DFT results

| formula | symmetry | case | theory | remark | initial-state C 1s binding-energy shift from the perfect crystal (mean over 4 atoms 3.0 Å from the defect's centre) [eV] | initial-state C 1s binding-energy shift from the perfect crystal (mean over 8 atoms 3.2 Å from the defect's centre) [eV] |
|---|---|---|---|---|---|---|
| 4H-SiC | P63mc | O–O defect pair (O_i–O_C), 4H host, defect of charge 0 at the C site having 4 Si atoms 1.89 Å away | r2SCAN | such values missed their lab check | 0.35 | -0.25 |